r2SCAN-D4//ωB97X-D3(BJ) run on an intermediate of the gas-phase ligand exchange TaF5 + Al(C2H5)3 → Ta(C2H5)F4 + Al(C2H5)2F, singlet, with both the old and the new bonds (remark: not checked against measurements) finished: 298 K enthalpy referenced to the isolated reactants = -111.6 kJ mol⁻¹
r2SCAN-D4//ωB97X-D3(BJ) run on the reactant complex of the gas-phase protolysis GaF3 + CH3OH → Ga(CH3O)F2 + HF, singlet (remark: not checked against measurements) finished: 298 K enthalpy referenced to the isolated reactants = -123.8 kJ mol⁻¹